Calculated properties

Compound  Symmetry  Functional  Remark  Excess enthalpy over a mechanical mixture of P-3m1 Mg2Pd3Sn and P-3m1 Mg2Pd3Pb [meV atom⁻¹]
PbSnPd6Mg4  C2/m  vdW-DF-cx  doubtful: it includes the strain energy of another functional's geometry  -0.312